Formula	Space group	Case	Theory	Remark	Result
zinc blende GeSi	-	substitutional K impurity at the Ge site	r2SCAN with HSE06 band edges	not converged with the cell's size; a charge may not be stable	(1+/0) CTL above the VBM 0.07 eV; (1+/0) CTL below the CBM 1.03 eV
amorphous In-Ga-Zn oxide (In:Ga:Zn = 2:3:1)	-	In atom (bonded to 6 O at 2.07 to 2.36 Å) (the higher in coupling of 2 such), defect-free, quenched sample 6	HSE06 on r2SCAN geometries	such values missed their lab check, which had only other elements; a learned potential made the glass; the sign means little, as η is near 1	indium-115 quadrupolar coupling C_Q -243 MHz
Sb-doped 2H-WS2 (P63/mmc) with 2.08% of S sites substituted (7.7×10²⁰ cm⁻³)	-	bulk layered material, ordered neutral dopants, lattice constants fixed at pristine r2SCAN+rVV10 values, SOC neglected	LAK on r2SCAN+rVV10 geometries	not checked against measurements	host-core-aligned shift of the valence band maximum (VBM) with doping 0.091 eV; spectral weight retained by the valence band edge 96 %; Sb character at the top of the valence band 2.8 %; CBM energy of the doped crystal relative to the pristine CBM, after alignment at the host cores 0.009 eV; retained spectral weight at the conduction band minimum (CBM) 96 %; projection of the CBM state onto Sb 0.9 %
clean GaN(10-10) surface	-	ordered monolayer of the carboxylic acid C12H22O2 (R-COOH → RCOO* + H*, R = undec-10-enyl, H* on a surface anion), surface density 2.43 molecules per nm², 2 in each cell	r2SCAN+rVV10 on rev-vdW-DF2 geometries	not checked against measurements	energy of reaction per attached molecule starting from the unfunctionalised substrate and the gas (negative if downhill) -4.43 eV
cubic Y2O3	Ia-3	N on O's site next to Si on Y's site, charge -2, on the Y site with 6 O at 2.25 to 2.33 Å, atom: Si with 1 N at 1.72 Å, 2 O at 1.73 to 1.75 Å and 3 Y at 2.88 to 3.00 Å, part of the defect	r2SCAN ΔSCF	such values missed their lab check; the frozen core may make Si's shifts 10 to 20% too large	Si 2p core-level binding energy shift relative to substitutional Si on the Y site in charge state +1 -2.97 eV; Si 2p BE shift due to initial-state effects, relative to the Si-on-Y defect at q = +1 -2.25 eV; final-state screening term in ΔE_B(Si 2p) relative to Si_Y(q = +1) -0.72 eV
the reaction AlCpCl* → Al(Cp)* + Cl* on Al-terminated Ni2Al3(10-11)	-	-	harmonic transition-state theory on rev-vdW-DF2	this method missed its lab check on barriers; the saddle has no imaginary mode on a rigid slab; the saddle is mainly another motion than the bond's breaking	log10 of the forward rate constant in s⁻¹ at 200 °C 11.2; log10 of the forward rate constant in s⁻¹ at 300 °C 11.7; log10 of the forward rate constant in s⁻¹ at 400 °C 12.1; log10 of the reverse reaction rate per site in s⁻¹ at unit coverages and 300 °C 8.9
interstitial hydrogen in amorphous indium tungsten oxide (In:W = 5:1)	-	165-atom supercell, sample 1, E_F at the CBM, referenced to ½H2	r2SCAN meta-GGA	a learned potential made the glass; not checked against measurements; includes a lasting rearrangement of the glass	most-stable-site formation energy (charge -1, OH plus two adjacent trapped electrons) -0.47 eV
gaseous Y(EtCp)	-	name: (ethylcyclopentadienyl)yttrium	CCSD(T)//ωB97X-D3(BJ)	not checked against measurements	negative-ion vertical detachment energy 0.36 eV
hydroxylated (-111) surface of monoclinic HfO2 with 2.3 terminal and 2.3 bridging OH groups per nm²	-	C atom (in C10H14IrO4; bonded to O and 2 C; one of 4 alike) of the adsorbed product of the step O-H* + Ir(acac)3 → O-Ir(acac)2* + Hacac, 0.76 nm⁻² coverage	r2SCAN ΔSCF on r2SCAN+rVV10 geometries	not checked against measurements; the product may have lower forms; less sure, as electrons probably drifted into a level that the hole pulls down	core-level C 1s binding-energy shift (relative to C bonded to O and 2 C in gaseous Ir(acac)3) 0.11 eV; final-state (screening) part of the C 1s shift (relative to C bonded to O and 2 C in gaseous Ir(acac)3) -0.87 eV
amorphous InGaZnO4 of low density (4.75 g/cm³)	-	O atom (neighbours In at 2.06 Å (which has 4 O), In at 2.16 Å (5 O), Zn at 2.16 Å (4 O), In at 2.34 Å (6 O); 2.42 Å from the defect) at an O vacancy (charge +2; the missing O was bonded to 2 In and 2 Zn; nearest metals Zn at 1.9 Å, Zn at 2.3 Å, In at 2.3 Å, In at 3.0 Å and Zn at 3.3 Å), 1 eV broadening, energy scale calibrated to ZnO's measured peak	r2SCAN with half a core hole	such values missed their lab check; a learned potential made the glass; the structure isn't a minimum in HSE06; includes a lasting rearrangement of the glass	leading-edge position of the O K-edge XAS at σ_abs = 0.25 Mb 531.14 eV; O K-edge XAS intensity-weighted average energy (IWAE, 528–548 eV) 538.22 eV; O K-edge XANES peak energy (peak 1 of 3) 533.3 eV; hν at the 2nd of 3 O K-edge absorption maxima 538.0 eV; O K-edge absorption peak energy (3rd of 3 peaks) 540.5 eV
gas-phase dissociative ionization e⁻ + Mo(CO)5(NMe3) → Mo(CO)5⁺ + NMe3 + 2 e⁻	-	-	PBE0-D3(BJ)//ωB97X-D3(BJ)	not checked against measurements	0 K thermochemical limit for the reaction 9.60 eV
clean GaP(110)	-	etch step *Ga + *PH2 + HBr(g) → *Ga-Br + PH3(g) (HBr turning PH2 into PH3; once the site has reacted with 2 HBr), 1.25 nm² supercell	rev-vdW-DF2//r2SCAN+rVV10	not checked against measurements	adsorption energy of the reactant in the initial state, negative when bound -0.49 eV; energy change of reaction, separated reactants to products after desorption 0.39 eV; energy of reaction at the most favorable site found, from isolated reactants to desorbed products -0.89 eV; E(adsorbed products) − E(separated reactants) -0.44 eV
a-SiO2 carrying 1.4 free OH nm⁻²	-	reaction Si* + 2 BF3(g) → [2 B in Si's place, with 2 F adsorbed]* + SiF4(g) at a top Si atom (originally bonded to 4 O), 1.45 nm² supercell	ωB97M-V//r2SCAN+rVV10	not checked against measurements; a state may be metastable; one patch of a glass that a learned potential made; the site is in a strained three-membered ring; the surface is metastable, as it has a lower form	ΔE of the conversion reaction -2.44 eV
clean RuAl(110)	-	C atom (bonded to 3 F and C; one of 2 alike) of intact adsorbed hexafluoroacetylacetone (enol), 1.00 nm⁻² coverage	RPBE ΔSCF on r2SCAN+rVV10 geometries	not checked against measurements	core-level C 1s binding-energy shift (relative to C bonded to 3 F and C in gaseous Hhfac, a mean over 2 such atoms, after adding the adsorbate-free surface's work function) -2.64 eV
O vacancy with added H and OH near the interface of SiO2 on Si(001) (model 3)	-	in the amorphous SiO2, 5.6 Å away from interface 1	r2SCAN meta-GGA	one site in one model; a lower structure may be missing; not checked against measurements	binding energy (positive if bound) relative to a free H atom and a free OH radical (charge 0 before and after) 7.63 eV; binding energy (positive if bound) relative to a free H atom and a free OH radical (Fermi level at the VBM of Si) 7.63 eV; binding energy (positive if bound) relative to a free H atom and a free OH radical (Fermi level at mid-gap of Si) 7.63 eV; binding energy (positive if bound) relative to a free H atom and a free OH radical (Fermi level at the CBM of Si) 7.63 eV
atomic I adsorbed on Si-terminated NbSi2(10-12) precovered with 16.3 F per nm²	-	1.53 nm² cell	rev-vdW-DF2	the surface itself rearranges; the layer rearranges into a higher form than its reference, and a lower one may exist; the layer has a lower arrangement that the search missed; may include a further rebuilding of the surface	d_min(I–Si), adsorbate I to surface Si 2.46 Å
vapor-phase abstraction reaction of Si(CH3)4 with fluorine atoms producing Si(CH2)(CH3)3 and HF	-	-	ωB97X-D3(BJ)	-	r(C–H) of the reacting bond in the first reactant 1.10 Å; Mayer bond order in reactant 1 of the C–H bond involved in the reaction 0.93; Hirshfeld atomic charge of the carbon at the reaction centre in the first reactant -0.24 e
MgZnO2:Zr (Pmc2₁, No. 26) with Zr substituting for 3.12% of the Mg (6.6×10²⁰ cm⁻³)	-	ordered alloy, periodic dopants in charge state q = 0, undoped lattice parameters from r2SCAN, w/o SOC	LAK on r2SCAN geometries	not checked against measurements	host-core-aligned shift of the valence band maximum (VBM) with doping -0.008 eV; spectral weight retained by the valence band edge 89 %; Zr character at the top of the valence band 0.0 %; CBM energy of the doped crystal relative to the pristine CBM, after alignment at the host cores -0.063 eV; retained spectral weight at the conduction band minimum (CBM) 98 %; projection of the CBM state onto Zr 0.9 %
gaseous SI2	-	name: sulfur diiodide	binary-encounter-Bethe (BEB) theory on G0W0 levels//ωB97X-D3(BJ)	not checked against measurements	Maxwellian electron-impact ionization rate coefficient at T_e = 2 eV 8.5e-16 m³/s; Maxwellian electron-impact ionization rate coefficient at T_e = 3 eV 5.9e-15 m³/s; Maxwellian electron-impact ionization rate coefficient at T_e = 5 eV 3.2e-14 m³/s; Maxwellian electron-impact ionization rate coefficient at T_e = 10 eV 1.4e-13 m³/s
clean NiAl(110)	-	Cl atom (bonded to W, and to Al of the surface; Cl-W 2.43 Å, Cl-surface Al 2.34 Å; one of 2 alike) of intact adsorbed WOCl4, 1.08 nm⁻² coverage	r2SCAN ΔSCF on r2SCAN+rVV10 geometries	its lab check passed, but had no case like this; partly dissociated, with a bond stretched by over 18%	Cl 2p3/2 core-level binding energy (CLBE, Fermi-level reference, aligned to one measured peak) 198.92 eV
alpha-Ge	-	C-vacancy complex, at the measured lattice, charge -1, spin 1/2, about Cs symmetry, nucleus: Ge with 4 Ge at 2.44 to 2.48 Å, 3.55 Å from the atom with the most spin, mean of 2 alike	HSE06 hybrid DFT	sensitive to the k-mesh; rough, as it's sensitive to the k-mesh; the isotropic part lacks core polarization	isotropic hyperfine coupling A_iso of the ⁷³Ge nucleus -14.8 MHz; ⁷³Ge dipolar hyperfine constant T (A∥ = a_iso + 2T) -2.89 MHz
Zn-substituted GaAlAs2 (P-4m2, 3.12% of Ga atoms replaced, dopant density 3.4×10²⁰ cm⁻³)	-	ordered alloy, neutral dopants in a periodic supercell, undoped r2SCAN lattice parameters	r2SCAN meta-GGA	not checked against measurements	mean Δa/a_0 (free cell) -0.009 %; relative change in lattice parameter c on relaxing the cell 0.012 %; strain normal to the c axis if the cell were allowed to relax -0.019 %; lattice strain Δa/a_0 normalised by the number of dopant atoms per unit volume -0.26 Å^3; calculated strain-only band gap change ΔE_g on doping 0.000 eV
amorphous Ga-Zn oxide (Ga:Zn = 5:1)	-	Ga atom (bonded to 4 O; 3.94 Å from the defect) at interstitial H (charge -1; as H on metal; nearest metals Zn at 1.6 Å, Ga at 1.7 Å, Ga at 3.0 Å, Ga at 3.1 Å and Ga at 3.6 Å)	r2SCAN meta-GGA	not checked against measurements; a learned potential made the glass; usually not the lowest form at this charge; without the cell's charged background, about 0.2 eV higher per unit of positive charge; with the core hole its sign may differ	ΔE_B(Ga 1s, initial state) with respect to the pristine-film Ga average 0.11 eV; defect-induced initial-state shift in the Ga 1s binding energy of the same atom -0.02 eV
inelastic electron–SF5Br collision yielding the anion F⁻ and a SF4Br⁺ cation made of loosely bound fragments in the gas phase	-	-	CCSD(T)//ωB97X-D3(BJ)	not checked against measurements	0 K thermochemical limit for the reaction 9.44 eV